Task: estimate the HSE06 hybrid DFT result for an AuLaAsH(11-20) slab (space group #156) (10.8 Å thick film).
Answer: ionization energy 4.23 eV

Task: estimate the HSE06 hybrid DFT result for the (10-10) surface of Fe2Rh3Cu (space group P-3m1) (3.6 Å film) (remark: doubtful: it includes the strain energy of another functional's geometry).
Answer: surface energy σ 2.24 J m⁻²

Q: What does r2SCAN meta-GGA give for Co substituting for Nb in NbO (space group Pm-3m) (1 in 12)?
A: The mean density of states in a window of roughly ±0.4 eV centred on EF is 0.367 states/eV per atom, the spin polarization near EF is 6.18 %, the net spin magnetisation per cell is 2.052 Bohr magnetons and the max. atomic spin moment ms is 1.908 Bohr magnetons.

Task: estimate the r2SCAN meta-GGA result for Pt2KCsO4 (space group #38).
Answer: atomic volume 22.8 Å3/atom

Task: estimate the r2SCAN meta-GGA result for Ag substituting for Mg (next to 1 Bi, 1 In and 10 Mg) in BiInMg14 (space group #187) (sublattice concentration 1/42) (remark: doubtful).
Answer: mean density of states in a window of roughly ±0.4 eV centred on EF 0.373 states/eV per atom

Task: estimate the HSE06 hybrid DFT result for a ZnCd2S2Te(100) slab (space group #44) (6.2 Å thick film) (remark: doubtful: the cells may differ in a second way, such as a distortion that only some of them made, so their differences needn't come from the stated change).
Answer: surface energy σ 0.32 J m⁻²

Q: What does r2SCAN+D3(BJ) give for a neutral Te-on-Mo antisite (next to 4 S and 2 Te) in Mo4S4SeTe3 (space group #8) (24-atom host supercell, chemical potentials taken from the elemental phases)?
A: The formation energy is 5.17 eV.

Task: estimate the r2SCAN meta-GGA result for a neutral Ba vacancy (site 2 of 3) in Ba3CaTe4 (space group P2/c) (32-atom cell, from the pure elements).
Answer: formation energy 6.53 eV

Q: What does r2SCAN meta-GGA give for Sn3Pt2MgSr2 (space group #8)?
A: The shortest nearest-neighbor distance is 2.711 Å.

Q: What does DFT-LDA give for Bi substituting for Mo in Mo2WTaSe8 (space group #187) (sublattice concentration 1/6) (remark: doubtful: it includes the strain energy of another functional's geometry)?
A: The energy of substitution is 4.51 eV.

Q: What does MACE-MPA-0 (machine-learned potential) give for a ZnPtSr2(100) slab (space group #11) (11.5 Å thick film)?
A: The surface energy σ is 0.45 J m⁻².

Task: estimate the HSE06 hybrid DFT result for an In3Ag8(100) slab (space group #12) (4.5 Å thick film).
Answer: mean density of states in a window of roughly ±0.2 eV centred on EF 0.311 states/eV per atom

Task: estimate the HSE06 hybrid DFT result for Zr2V3Pt (space group P63/mmc).
Answer: calculated energy band gap 0.00 eV

Task: estimate the DFT-LDA result for a MoV(100) slab (space group #129) (12.2 Å thick film) (remark: doubtful: it includes the strain energy of another functional's geometry).
Answer: surface energy σ 3.64 J m⁻²

Q: What does r2SCAN meta-GGA give for the (100) surface of TiNb2Ge2 (space group P4/mbm) (13.5 Å film)?
A: The work function Φ is 4.07 eV.

Q: What does HSEsol give for an YMgGe(001) slab (space group #139) (22.7 Å thick film) (remark: doubtful: it includes the strain energy of another functional's geometry)?
A: The surface energy σ is 0.99 J m⁻².

Q: What does r2SCAN meta-GGA give for Nb4AsP3 (space group Cm) (remark: doubtful: the average over energy may be far from the value at the Fermi level itself, and can even change the other way)?
A: The mean density of states in a window of roughly ±0.4 eV centred on EF is 0.242 states/eV per atom.

Task: estimate the r2SCAN+D3(BJ)-ATM+SOC result for Hf substituting for Nb in cubic niobium-tin (sublattice concentration 1/24).
Answer: energy of substitution 0.09 eV

Task: estimate the r2SCAN meta-GGA result for the neutral Al vacancy (14-fold site) in Al8Mn4Ca (space group #71) (supercell of 26 atoms) (remark: doubtful).
Answer: mean radial displacement of the defect's first coordination shell (positive outward) -0.011 Å and maximum host-atom displacement Δr_max 0.093 Å

Task: estimate the r2SCAN+D3(BJ) result for a freestanding sheet of AgTa2F12 (space group #2) (1 ML).
Answer: work function Φ 8.85 eV

Task: estimate the PET-OMat-S (machine-learned potential) result for Ni5Ru4V4 (space group #87).
Answer: atomic volume 12.5 Å3/atom

Q: What does DFT (PBEsol) give for the (110) surface of LiNbOsSn (space group F-43m) (11.1 Å film)?
A: The work function Φ is 4.19 eV.

Q: What does DFT (PBEsol) give for HfTi2SiO8 (space group Imm2)?
A: The electron effective mass m* is 1.60 m₀.

Task: estimate the DFT (PBEsol) result for a Rh4MnHf5(110) slab (space group #123) (4.5 Å thick film).
Answer: mean NN distance 2.605 Å, extent of the slab's atomic coordinates along the surface normal 2.350 Å and shortest nearest-neighbor distance 2.522 Å

Q: What does DFT (PBEsol) give for the neutral Sb vacancy (8-fold site) in Ba7Sb4O (space group #12) (36-atom host supercell, chemical potentials taken from the elemental phases)?
A: The formation energy is 3.33 eV.

Q: What does r2SCAN meta-GGA give for RuSn2HfBa4O12 (space group #166)?
A: The net magnetic moment μ is 0.10 μB/atom.

Task: estimate the r2SCAN meta-GGA result for a neutral As vacancy in Rb2AsP2 (space group Fmmm) (30-atom cell).
Answer: net spin magnetisation per cell 1 Bohr magnetons and max. atomic spin moment ms 0.135 Bohr magnetons

Task: estimate the HSE06 hybrid DFT result for Au2Cs3I (space group #15).
Answer: formation enthalpy -0.75 eV per atom

Q: What does HSE06+D3(BJ) give for a neutral Mo-on-Ti antisite in TiMo3S6Se2 (space group Pmm2) (48-atom cell)?
A: The mean density of states in a window of roughly ±0.4 eV centred on EF is 0.156 states/eV per atom.

Q: What does HSE06 hybrid DFT give for GdFe2B2 (space group I4/mmm) (remark: doubtful: it includes the strain energy of another functional's geometry)?
A: The formation enthalpy is 0.01 eV per atom.

Q: What does WC give for an Al4Co3(0001) slab (space group #166) (12.8 Å thick film)?
A: The work function Φ is 4.49 eV.

Q: What does DFT (PBEsol) give for the (100) surface of MnCo (space group Pmma) (5.8 Å film) (remark: doubtful)?
A: The work function Φ is 5.27 eV.